Task: estimate the ωB97M-V/SMD//B3LYP-D4 result for Si-Si scission by F⁻(aq) (Si model cluster: Si(SiH3)F2-SiH3) (+1 explicit H2O, [etchant] = 1 M, associative route) (remark: this method missed its lab check; no saddle was found, so a constrained structure stands in for it; with so few waters the separated reactants lie too high, so the etchant seems too reactive).
Answer: Gibbs energy at 25 °C of the third activated complex (formation of the Si–O bond and transfer of hydrogen) taking the separated reactants as zero 6.8 kJ/mol

Q: What does LC-ωPBE-D3(BJ)/SMD//B3LYP-D4 give for the wet-etch step in which HCl in water breaks the Al-P bond of the AlP cluster model Al(OH)2(H2O)-PH2 (microsolvated by 3 additional H2O, c(preassociated etchant) = 1 mol/L, entering ligand first adds to the metal center) (remark: this method missed its lab check; in ωB97M-V/SMD it lies below a neighboring minimum, so is no barrier from that side; includes the metal's uptake of water; the metal may hold too few waters)?
A: The Gibbs free energy change from the isolated reactants to transition state 3 (aluminum–phosphorus bond scission) at 25 °C is -75.6 kJ/mol.

Task: estimate the ωB97M-V/SMD//B3LYP-D4 result for the oxidative attack of aqueous H2O2, together with HF, on the Ge–Si bond of the SiGe model cluster Ge(OH)3-SiH3 (3 extra explicit H2O, preassociated etchant at 1 mol/L, multistep oxidation) (remark: this method missed its lab check; in ωB97M-V/SMD it lies below a neighboring minimum, so is no barrier from that side).
Answer: TS3 Gibbs energy vs. free reactants (2 H transfers, 25 °C) -5.2 kJ/mol

Q: What does LC-ωPBE-D3(BJ)/SMD//B3LYP-D4 give for silicon native-oxide cluster Si(OSiH3)(SiH3)2-H: Si-H cleavage by aqueous OH⁻ with N(CH3)4⁺ (1 M pre-complexed etchant, +3 explicit H2O, associative route) (remark: this method missed its lab check; in ωB97M-V/SMD it lies below a neighboring minimum, so is no barrier from that side)?
A: The G(TS3, H transfer) − G(isolated reactants) at 25 °C is 20.8 kJ/mol.

Q: What does LC-ωPBE-D3(BJ)/SMD//B3LYP-D4 give for the aqueous cleavage of the Ti-O bond of Ti(OH)F2-OTi(OH)3 (a cluster model of TiO2) by F⁻ (3 further explicit waters, etchant at 1 mol/L, a path on which the metal first binds the new group) (remark: this method missed its lab check; no saddle was found, so a constrained structure stands in for it; includes the metal's uptake of water; the metal may hold too few waters; forms with a further bridge, which can be much lower, were left out)?
A: The Gibbs free energy change from the isolated reactants to transition state 3 (titanium–oxygen bond scission) at 25 °C is -9.6 kJ/mol.

Q: What does r2SCAN-D4/SMD//B3LYP-D4 give for Si–O bond scission in SiF3-OSi(OH)3, a molecular model of SiO2, via acidic hydrolysis with H3O⁺ in water (extra explicit waters: 2, etchant: 1 M, mechanism: associative) (remark: this method missed its lab check; in ωB97M-V/SMD it lies below a neighboring minimum, so is no barrier from that side; probably too high, as the hydronium must stay beside the bond)?
A: The G(TS3, H transfer) − G(isolated reactants) at 25 °C is 52.3 kJ/mol and the G(TS4) − G(separated reactants) for H transfer at 25 °C is 57.3 kJ/mol.

Q: What does ωB97M-V/SMD//B3LYP-D4 give for neutral hydrolysis of the Si-O bond of Si(C6H5)(OH)2-OSiH3 in water (cluster model of a low-k film or silane monolayer) (associative pathway in pure water, 3 extra explicit H2O) (remark: this method missed its lab check; in ωB97M-V/SMD it lies below a neighboring minimum, so is no barrier from that side)?
A: The Gibbs free energy of TS3 (Si-O bond cleavage and H transfer) relative to the separated reactants at 25 °C is 80.2 kJ/mol.

Q: What does LC-ωPBE-D3(BJ)/SMD//B3LYP-D4 give for the In–P oxidation reaction between HO2⁻ and the In(OH)2(H2O)–PH2 molecular cluster model of InP in aqueous solution (stepwise oxidation mechanism, 3 additional explicit waters, etchant concentration 1 mol/L) (remark: this method missed its lab check; includes the metal's uptake of water; the metal may hold too few waters)?
A: The Gibbs free energy of TS3 (In-P bond cleavage and H transfer) relative to the separated reactants at 25 °C is -320.4 kJ/mol.